{"compound": "MgZn7O8", "space_group": "Amm2", "system": "Ga substituting for Zn (site 3 of 4), 1 in 14", "method": "PBEsol", "ΔE_sub [eV]": -0.36}
{"compound": "3R-MoSe2", "space_group": "R3m", "system": "sheet, 3 layers", "method": "PBE", "remark": "doubtful", "IP [eV]": 5.01}